Computed values

r²SCAN predicts that trigonal PbHf₅C₃Ge₃ in P3m1 has a DOS near EF (about ±0.4 eV) of 0.498 states/eV per atom. rVV10 predicts that trigonal MnNb₂S₄Se₂ in P3m1 (spins alternating (0001) planes) has a DOS near EF (about ±0.4 eV) of 0.658 states/eV per atom, a max. atomic spin moment ms of 2.549 Bohr magnetons and an energy relative to the FM-initialized state of 2.70 meV per Mn atom. LDA predicts that orthorhombic Pd₆AuCu₂Sn₃ in Pmmm (-1.5% biaxial strain in the (010) plane) has a DOS near EF (about ±0.4 eV) of 0.456 states/eV per atom. r²SCAN predicts that trigonal WMo₂TiSe₈ in P3m1 (+3.6% uniaxial strain along [11-20]) has a DOS near EF (about ±0.4 eV) of 0.148 states/eV per atom.